DFT-HSE06 run on h-BN (P63/mmc), C on N's site next to O on N's site, at the measured lattice, charge +1, spin 1/2, about Cs symmetry, nucleus: B with 2 N at 1.43 Å and 1 C at 1.52 Å, 1.52 Å from the atom with the most spin (remark: in a test radical the isotropic part was over 25% off the all-electron value) finished: isotropic ¹¹B hyperfine coupling constant = -19.0 MHz, axial part b of the boron-11 hyperfine tensor (where A∥ = a + 2b) = -1.70 MHz
DFT-HSE06 run on Si2N2O (Cmc21, no. 36), B–Al complex (B_Si–Al_Si), charge 0, spin 1, about C1 symmetry, nucleus: B with 1 O at 1.44 Å and 3 N at 1.54 to 1.66 Å, part of the defect, 1.58 Å from the atom with the most spin (remark: in a test radical the isotropic part was over 25% off the all-electron value) finished: isotropic ¹¹B hyperfine coupling constant = -16.7 MHz, axial part b of the boron-11 hyperfine tensor (where A∥ = a + 2b) = 1.03 MHz